formula & space group & case & theory & result \\
\hline
AlPt2Y3Mg3 (10-10) & P-62m, #189 & d_slab = 12.9 Å & r2SCAN & mean nearest-neighbour distance 2.790 Å; slab thickness between the outermost nuclei 11.61 Å; shortest interatomic distance 2.665 Å \\
KLiSO4 & P31c & - & DD-r2SCANH & calculated width of the largest electronic gap close to EF 10.18 eV; calculated energy gap between occupied and unoccupied states 10.18 eV \\
U3PdPt2In3 & P-6 & - & HSE06 & mean density of states in a window of roughly ±0.4 eV centred on EF 0.440 states/eV per atom; spin polarisation near the Fermi level 8.43 %; largest local magnetic moment (spin contribution) 2.124 μB \\
AgNi3Co4 & P-4m2, #115 & point defect V(Co) (q = 0) (site 1 of 3), periodic cell with 32 atoms & r2SCAN & mean density of states in a window of roughly ±0.4 eV centred on EF 0.955 states/eV per atom; spin polarisation near the Fermi level -70.79 %; net spin magnetization integrated over the cell 35.89 μB; largest local magnetic moment (spin contribution) 2.061 μB \\